First-principles data

| Crystal | Space group | Functional | Result |
|---|---|---|---|
| cubic double perovskite TaScSr2O6 | - | r2SCAN meta-GGA | bulk modulus 169 GPa |
| AgNaBrCl | P-6m2 | r2SCAN+rVV10 | electron effective mass for density of states calculations 0.31 m₀; effective density of states for electrons at T = 300 K 4.2e+18 cm^-3; energy distance from the lowest conduction band to the next 3.06 eV; m_h* 1.0 m₀; effective hole mass for density of states calculations 3.1 m₀; VB effective density of states at 300 K 1.4e+20 cm^-3 |
| Mg2Te2O7 | Cm | r2SCAN meta-GGA | main component V_zz of the EFG tensor at Mg -1.00 ×10²¹ V/m²; quadrupole asymmetry parameter for magnesium 0.31; magnitude of C_Q(Mg) 4.82 MHz; highest ν_NQR(Mg) 1.42 MHz |
| AuAg2Sc3 | P4/mmm | r2SCAN meta-GGA | Sc 3d PDOS per atom integrated over occupied states 1.9; occupied Sc 3d band center relative to the Fermi level -2.00 eV; Ag 4d PDOS per atom integrated over occupied states 9.7; occupied Ag 4d band center relative to the Fermi level -5.34 eV; Au 5d PDOS per atom integrated over occupied states 9.6; occupied Au 5d band center relative to the Fermi level -5.26 eV |